## Ta2Nb4As3P3 (Cm), Ge_P (next to 5 Nb and 1 Ta), 1 in 9
optB88-vdW results
DOS near E_F (about ±0.4 eV): 0.339 states/eV per atom